First-principles data

amorphous In-Ga-O with In:Ga = 1:5, Ga atom (bonded to 4 O at 1.80 to 1.87 Å), defect-free, quenched sample 5 by HSE06 on r²SCAN geometries (remark: such values missed their lab check; a learned potential made the glass) => ⁷¹Ga QCC (C_Q) -13.1 MHz
wurtzite aluminium nitride (space group P63mc, no. 186), defect pair of a Zn dopant on an Al site and a Li dopant on an Al site, charge 0, spin 3/2, about Cs symmetry, nucleus: N with 2 Al at 1.86 Å, 1 Li at 1.96 Å and 1 Zn at 2.04 Å, 3.46 Å from the atom with the most spin by HSE06 => p-projected spin magnetization within the atom's PAW sphere 0.472 electrons
monoclinic zirconium(IV) oxide, In dopant on a Zr site, charge +1, spin 1, about C1 symmetry, nucleus: O with 2 Zr at 2.17 to 2.32 Å and 1 In at 2.21 Å, with the most spin by r²SCAN on HSE06 geometries (remark: a lower, rearranged state exists; in a test radical the isotropic part was over 25% off the all-electron value) => ¹⁷O hyperfine coupling (A_xx + A_yy + A_zz)/3 -43.7 MHz, A_dip(¹⁷O) (A∥ = A_iso + 2A_dip) -53.9 MHz
a bilayer of GaSe-type Ga2SSe (Se-Ga-Ga-S from the bottom) on ZrS2 in AbC BccB stacking, sites lettered from the bottom, anions in capitals, strained to a common lattice by HSE06 on r²SCAN+rVV10 geometries (remark: not checked against measurements) => highest valence-band energy minus the top-side vacuum energy, at 0.21 of the way from the Γ point to the K point -6.570 eV, fraction of the VBM probability density in layer 1 from the bottom 8 %, fraction of the VBM probability density in layer 2 from the bottom 92 %, M-point conduction-band minimum (CBM) measured from the upper-surface vacuum level -5.303 eV, fraction of the CBM probability density in layer 1 from the bottom 99 %, fraction of the CBM probability density in layer 2 from the bottom 1 %
clean TiC(100) surface with an adsorbed Al_4 cluster, lowest form found, unreacted with the surface by RPBE (remark: the same calculation in r2SCAN+rVV10 missed its lab check) => −E_form per atom of the adsorbed cluster, relative to isolated adatoms (positive = stable) 0.78 eV, E_(N−1) + E_1 − E_N (adsorbed clusters and isolated adatom) 1.87 eV, formation energy per atom with respect to bulk metal 0.12 eV, E_b = (E_slab + n E_atom − E_cluster/slab)/n 3.04 eV, ΔE of fission into supported clusters of size 2 and 2 2.40 eV
elemental silicon-I, defect pair of substitutional C and substitutional C, net spin 0 μB at charge 0 and 1 μB at charge -1 by HISS (remark: the spin is unsure; may be a broken-symmetry spin state; the pair isn't bound at some charges; such values missed their lab check) => relaxation energy in charge state 0, from the equilibrium geometry of charge state -1 0.15 eV, Huang–Rhys factor on the q = 0 potential energy surface, starting from the q = -1 structure 3.9, effective phonon energy ħΩ in charge state 0, along the 0/-1 configuration coordinate 38 meV, relaxation energy in charge state -1, from the equilibrium geometry of charge state 0 0.14 eV, Huang–Rhys factor on the q = -1 potential energy surface, starting from the q = 0 structure 3.7, effective phonon energy ħΩ in charge state -1, along the 0/-1 configuration coordinate 39 meV
amorphous In-Ga-Zn-O (In:Ga:Zn = 5:1:3), O atom (neighbours Ga at 1.84 Å (which has 4 O), Zn at 1.94 Å (4 O), In at 2.13 Å (5 O); 2.44 Å from the defect) at an O vacancy with one H 2.4 Å away (charge -1; as H on metal; the missing O was bonded to 2 In, 1 Ga and 1 Zn; the metals nearest to the vacant site are In at 1.5 Å, In at 1.8 Å, Zn at 2.6 Å, Ga at 2.9 Å and Zn at 3.7 Å) by r²SCAN ΔSCF (remark: not checked against measurements; a learned potential made the glass; it may ionize in a larger cell; metals trap two of the electrons, and in HSE06 such forms are almost never as stable as charge +1; without the cell's charged background, about 0.2 eV higher per unit of positive charge) => E_B(O 1s) − ⟨E_B(O 1s, defect-free film)⟩ -0.36 eV
interstitial H atom close to the interface between Al2O3 and 4H-SiC(0001), 5.1 Å into the 4H-SiC from interface 2, the C face, (000-1), of 4H-SiC against Al2O3, bonded to 1 C + 1 Si at charge +1, bonded to 3 Si at charge -1 by HSE06 (remark: one site in one model; this method missed its lab check) => Fermi level above the 4H-SiC VBM at which charge states +1 and -1 have equal formation energy 1.77 eV, ε(+1/-1) relative to the conduction band minimum of 4H-SiC, measured downward 1.36 eV, ε(+1/-1) − E_VBM, a-Al2O3 4.33 eV, trap depth below the conduction band of amorphous Al2O3, +1/-1 transition 1.11 eV
3C-SiC:Pb (F-43m, [Pb] = 3.0×10²¹ cm⁻³, 6.25% of Si sites), periodic array of neutral dopants, at the undoped r2SCAN lattice, no spin-orbit coupling by TASK on r²SCAN geometries (remark: not checked against measurements) => doping-induced valence band edge shift (aligned at the host cores) 0.056 eV, valence-band-edge spectral weight after doping 82 %, fraction of the valence band edge state on lead 6.2 %, shift of the conduction band minimum on doping, referenced to the host atomic cores 0.138 eV, CBM spectral weight 92 %, projection of the CBM state onto Pb 6.4 %
zirconium (space group P63/mmc, no. 194), Ir_Zr at the prismatic ⟨a⟩ edge dislocation, Burgers vector 1/3⟨11-20⟩, line along [0001], glide plane (1-100), one defect per 10.2 Å of line by PBEsol => Ir nearest-neighbour distance at the dislocation core 2.62 angstrom, Löwdin charge on Ir at the dislocation core 0.17 e, distance of the lowest-energy site from the dislocation core centre 1.6 angstrom, excess Voronoi cell volume at its preferred segregation site in the solute-free core -4.2 %
bare Ru(0001), C atom (bonded to 2 H, N and C; one of 8 alike) of intact adsorbed Hf(NEt2)4, coverage 0.63 per nm² by r²SCAN on r²SCAN+rVV10 geometries => ground-state QTAIM charge of C 0.30 e, q_Bader(C) with the core hole (hole charge included) -0.78 e, ΔN_Bader of the adsorbate (core-hole state minus ground state, overestimates charge transfer) 0.57, CLS_max − CLS_min for C 1s over like atoms (initial state) 0.66 eV
columbium carbide (space group Fm-3m, no. 225), vacancy-assisted Pd migration, on Nb's site, paired with a vacancy of Nb, rich limits set by the pure elements or spontaneous vacancies, ignoring other compounds by r2SCAN (remark: this method missed its lab check; diffusion in real samples may be far faster) => Q with thermal equilibrium vacancies (Nb-rich limit) 7.02 eV, Q with thermal equilibrium vacancies (C-rich limit) 6.96 eV